Computed values

Pb3SnSe3Te [P4mm], neutral Pb-on-Te antisite, 32-atom cell, from the pure elements by rVV10 (remark: doubtful) -> defect formation enthalpy ΔHf 1.7 eV
Ca2Ir3Si [R-3m], neutral Ir-on-Si antisite, 24-atom cell, from the pure elements by hybrid DFT (HSE06) (remark: doubtful: it includes the strain energy of another functional's geometry) -> defect formation enthalpy ΔHf 1.3 eV
Bi3 Cs4 Tl1 [Pmm2], point defect V_Bi[0] (site 2 of 3), 32-atom cell, from the pure elements by PET-OMat-S (machine-learned potential) -> defect formation enthalpy ΔHf 1.1 eV
Al3 N2 O6 Sc3 [C2/m], point defect V_N[0], 28-atom cell, from the pure elements by DFT (r2SCAN) -> defect formation enthalpy ΔHf 4.7 eV